Calculated properties

LiCdP in P6₃mc, hexagonal was studied in r2SCAN+rVV10, where its net magnetic moment equals 0.00 μB/atom.

Rb₃Lu₂Cl₉ in P3̄m1, trigonal was studied in r2SCAN+rVV10, where its net magnetic moment equals 0.00 μB/atom.

K₂MgNiF₆ in P4/mmm, tetragonal was studied in r2SCAN+U, where its computed band gap equals 5.27 eV.

Within DFT (PBE), CaGdBi in P6₃/mmc, hexagonal is found to have a volume of 30.4 Å³/atom.

Within r2SCAN+rVV10, TiOsP2 in P21/m is found to have a formation energy of -0.75 eV/atom.

SrBe2F6 in Fmm2 was studied in DFT (r2SCAN), where its computed band gap equals 8.09 eV.

Within DFT (r2SCAN), LuPdAu in I4mm, tetragonal is found to have a density of 13.94 g/cm³, an energy above competing phases of 40 meV/atom, a cohesive energy of 4.85 eV/atom and a states at Fermi level of 0.47 per eV per atom.

Pd2B in I41/amd was studied in DFT (r2SCAN), where its net magnetic moment equals 0.00 μB/atom.

Within DFT (r2SCAN), Cs₂CuF₆ in I4/mmm, tetragonal is found to have a formation energy of -2.22 eV/atom.

LaAs₂ in P2₁/c, monoclinic was studied in DFT (r2SCAN), where its density equals 6.28 g/cm³, its energy above competing phases equals -12 meV/atom and its cohesive energy equals 4.46 eV/atom. In the lab, LaAs2 (high-temperature LaAs2 type (above 750 C), C2/c) shows a density of 6.389 g/cm³ (B2/b setting, gamma = 135.16 deg, X-ray diffraction).

Within r2SCAN+rVV10, LaThPN4 in Pm is found to have a net magnetic moment of 0.00 μB/atom.

Na₇Fe₃O₈ in C2, monoclinic was studied in DFT (r2SCAN), where its net magnetic moment equals 0.00 μB/atom.

Na₆AgO₂Cl in P4/mmm, tetragonal was studied in DFT (PBEsol), where its net magnetic moment equals 0.00 μB/atom.

tetragonal YSF was studied in G0W0 from r2SCAN, where its least direct gap by G0W0 from r2SCAN equals 2.95 eV and its excess of the least direct gap over the band gap by G0W0 from r2SCAN equals 0.00 eV.

Mg₂Pd₃Zn₂Pb in P6₃/mmc, hexagonal (without spin polarization) was studied in DFT (r2SCAN), where its formation energy equals -0.40 eV/atom.

Zr₉O in C2/m, monoclinic was studied in DFT (PBEsol), where its formation energy equals -0.57 eV/atom.

Within DFT (r2SCAN), Ca₂PbIrO₆ in Pc, monoclinic is found to have a volume of 13.3 Å³/atom.

PaCu in Pm3̄m, cubic was studied in DFT (r2SCAN), where its formation energy equals 0.26 eV/atom.

KAuO2 in Pmmm was studied in hybrid DFT (HSE06), where its computed least direct gap equals 3.52 eV, its density equals 6.83 g/cm³ and its energy above competing phases equals 27 meV/atom. In experiments on KAuO2 (Pmmm), the density is 7.06 g/cm³ (X-ray powder diffraction).

Within r2SCAN+rVV10, LiBiO₂ in Cc, monoclinic is found to have a density of 7.39 g/cm³, an energy above competing phases of 99 meV/atom and a cohesive energy of 4.01 eV/atom.

Within DFT (PBE), VS in P63mc is found to have a net magnetic moment of 0.00 μB/atom.

Within PBE against the same mixture, NaTiO(BO3) in P-6c2 (compare: mixture) is found to have an energy in PBE above the mixture of its competing phases of 47 meV per atom.

Within the learned potential PET-OMATPES, at its own relaxed structure and not DFT's, PaCoSnH₂ in P6̄m2, hexagonal is found to have a volume in a learned potential, at its own relaxed structure of 13.33 Å³ per atom, a formation energy in a learned potential, at its own relaxed structures of -0.220 eV per atom and an energy above rivals in a learned potential, at its own relaxed structures of 98 meV per atom.

Within hybrid DFT (HSE06), K₂HgIn₂O₅ in P1̄, triclinic is found to have a computed band gap of 3.10 eV.